formula	symmetry	case	functional	remark	result
CaSi	Cmcm	0.2 at.% excess Ca	RPBE + transition-state theory with r2SCAN vibrations	the same calculation in r2SCAN missed its lab check on diffusion in compounds; a lower path may exist	Arrhenius activation energy at 300 °C of the net-transport (not tracer) diffusivity of Ca (along a) 2.20 eV; log10 of the net-transport (not tracer) diffusivity of Ca in cm²/s at 100 °C (along a) -37.0; log10 of the net-transport (not tracer) diffusivity of Ca in cm²/s at 300 °C (along a) -26.5; log10 of the net-transport (not tracer) diffusivity of Ca in cm²/s at 400 °C (along a) -23.6
calcium disilicide	#166	stoichiometric composition	PBEsol + transition-state theory with r2SCAN vibrations	the same calculation in r2SCAN missed its lab check on diffusion in compounds; a lower path may exist	Arrhenius activation energy at 300 °C of the net-transport (not tracer) diffusivity of Ca (in the basal plane) 2.18 eV; log10 of the net-transport (not tracer) diffusivity of Ca in cm²/s at 100 °C (in the basal plane) -30.3; log10 of the net-transport (not tracer) diffusivity of Ca in cm²/s at 300 °C (in the basal plane) -19.9; log10 of the net-transport (not tracer) diffusivity of Ca in cm²/s at 400 °C (in the basal plane) -17.1
Al2Ca	#227	0.2 at% Al above stoichiometry	RPBE + transition-state theory with r2SCAN vibrations	the same calculation in r2SCAN missed its lab check on diffusion in compounds; a lower path may exist	Arrhenius activation energy at 300 °C of the net-transport (not tracer) diffusivity of Ca 1.14 eV; log10 of the net-transport (not tracer) diffusivity of Ca in cm²/s at 100 °C -19.6; log10 of the net-transport (not tracer) diffusivity of Ca in cm²/s at 300 °C -14.2; log10 of the net-transport (not tracer) diffusivity of Ca in cm²/s at 400 °C -12.7
Al4Ca	I4/mmm	0.2 at.% excess Ca	PBEsol + transition-state theory with r2SCAN vibrations	the same calculation in r2SCAN missed its lab check on diffusion in compounds; a lower path may exist	Arrhenius activation energy at 300 °C of the net-transport (not tracer) diffusivity of Ca (along c) 2.22 eV; log10 of the net-transport (not tracer) diffusivity of Ca in cm²/s at 100 °C (along c) -31.9; log10 of the net-transport (not tracer) diffusivity of Ca in cm²/s at 300 °C (along c) -21.3; log10 of the net-transport (not tracer) diffusivity of Ca in cm²/s at 400 °C (along c) -18.4